Computed values

* MnFe3PtNi (space group Pm): MACE-MPA-0 (machine-learned potential) energy of formation 0.00 eV/atom
* Cs2NiF6 (space group Fm-3m): GGA-PBEsol hole mass (harmonic mean over directions) 4.262 m_e
* CaNbS3 (space group Pm-3m), keeping the SrNbS3 lattice: LDA+SOC density of states within about 0.2 eV of the Fermi level 0.287 states/eV per atom
* C6H14Se5 (space group C2), 3 GPa: r²SCAN (remark: doubtful) hole mass (harmonic mean over directions) 1.359 m_e
* UFeAl (space group P-62m): PET-OMat-S (machine-learned potential) bulk modulus 130 GPa
* Ca2Cu3AlGe4 (space group P-4m2): TM (remark: doubtful: it includes the strain energy of another functional's geometry) energy of formation -0.42 eV/atom
* Ni5GaP (space group P4/mmm): LDA volume 10.8 Å³/atom
* α-Mg2C3, 3 GPa: r2SCAN+rVV10 volume 12.0 Å³/atom
* C6H12N2PdS4 (space group P-1), 4.5 GPa: EV93 (remark: doubtful) mean electron mass 1.40 m_e
* TaNb2MoC4 (space group Cm), sheared by +5.4% between the [100] and [010] axes: r²SCAN mean distance to the nearest neighbour 2.160 Å, shortest distance from Nb to its first shell of neighbours 2.160 Å, longest distance from Nb to its first shell of neighbours 2.362 Å
* HfSnS4 (space group C2/m): LAK (remark: doubtful: it includes the strain energy of another functional's geometry) energy of formation -1.12 eV/atom
* Y6As5S (space group C2/m), +3% (001) biaxial strain, out-of-plane dimension fixed: SevenNet-0 (machine-learned potential) energy relative to the unstrained cell 21.26 meV/atom, mean in-plane stress, positive in tension 4.427 GPa